Calculated properties

amorphous In-Zn-O with In:Zn = 5:1, O atom (bonded to 4 In at 2.11 to 2.46 Å), defect-free, melt-quenched sample 4 / r2SCAN with semicore states (remark: such values missed their lab check; a learned potential made the glass) / ¹⁷O NMR quadrupolar coupling parameter C_Q: 3.40 MHz
HfZrO4 (Pc), La on Hf's site next to W on Hf's site, polar orthorhombic phase, Hf and Zr in alternate (001) planes, charge +1, atom: O with 1 W at 1.81 Å, 1 Zr at 2.34 Å and 1 La at 2.49 Å, 1.8 Å from the defect / PBEsol ΔSCF on r2SCAN geometries (remark: such values missed their lab check) / O 1s binding energy shift with respect to the corresponding site in the pristine bulk: 1.11 eV / O 1s core-level binding energy shift relative to the average over O sites in the perfect crystal: 0.88 eV